DFT results

[DFT-PBEsol] BaSrFe2Rh2P4 in C222: enthalpy of formation = -0.96 eV/atom
[DFT-r2SCAN] CdPbSe2 in C2/m: polycrystalline P-wave velocity = 3.468 km/s, isotropic aggregate VS = 1.830 km/s, Debye temperature derived from elastic moduli = 205.1 K
[PET-OMAD-S (machine-learned potential)] PbHg3S2Te2 in Amm2: GH = 13.00 GPa, E_VRH = 35.35 GPa, Poisson's ratio (Voigt–Reuss–Hill average) = 0.359, polycrystalline P-wave velocity = 2.754 km/s, isotropic aggregate VS = 1.291 km/s, Debye temperature derived from elastic moduli = 139.2 K
[r2SCAN+rVV10] Al2SeS in R3m: enthalpy of formation = -0.93 eV/atom